Simulation summary

## corundum-type indium sulfide, (10-10) face, 5.7 Å film
r²SCAN+D4 results
electron affinity: 4.44 eV

## FePtNi5 intermetallic (R3m, #160), substitutional cobalt impurity at the nickel site (site 3 of 5), 20% Co
rev-vdW-DF2 results
density of states within about 0.4 eV of the Fermi level: 1.248 states/eV per atom
spin polarisation near the Fermi level: -54.96 %
net spin moment of the cell: 7.014 μB
largest spin moment on one atom: 2.527 μB

## Zr3Ti3GeSi2 (P-62m), (10-10) surface, 18.2 Å film
WC results
remark: doubtful: it includes the strain energy of another functional's geometry
surface energy: 2.59 J/m²

## La2BiTe (I41/amd)
GGA-PBEsol results
density of states within about 0.4 eV of the Fermi level: 0.508 states/eV per atom

## CdPbO3 (cadmium lead oxide) (R-3, #148), (0001) face, 10.0 Å film
mBEEF results
calculated smallest direct gap: 0.983 eV

## At2Bi3LiO4 (Amm2, #38), (110) face, 7.9 Å film
r²SCAN+D3(BJ) results
calculated smallest direct gap: 1.336 eV

## LiMgPdSn-type CoCrFeGe, (110) face, 4.0 Å film
HSE06 results
density of states within about 0.2 eV of the Fermi level: 0.308 states/eV per atom
spin polarisation near the Fermi level: 50.64 %
largest spin moment on one atom: 3.503 μB

## YScIrZn, (110) film, about 10 Å thick, with Hf for the outermost Sc
WC results
density of states within about 0.2 eV of the Fermi level: 0.713 states/eV per atom

## Sc2Hf2N3 (P-1), neutral Sc-on-Hf antisite, 28-atom cell, from the pure elements
SevenNet-l3i5 (machine-learned potential) results
formation energy: -0.25 eV

## AsS2Sb2 (C2/m, #12), substitutional platinum impurity at the antimony site (3-fold site), 1 in 12
HSE06+D3(BJ) results
calculated widest gap near the Fermi level: 0.209 eV
calculated gap between filled and empty levels: 0.000 eV

## B1 magnesium oxide, substitutional gallium impurity at the magnesium site, 12.5% Ga
DD-r²SCANH results
remark: doubtful: the run may have ended in a false, metastable or unconverged electronic or spin state
calculated widest gap near the Fermi level: 4.588 eV
calculated gap between filled and empty levels: 0.000 eV
net spin moment of the cell: 0.111 μB
largest spin moment on one atom: 0.050 μB
expt.: undoped MgO (rocksalt, Fm-3m): band gap 7.5 eV (direct)

## Po3Se (Im-3m, #229)
WC results
bulk modulus: 57 GPa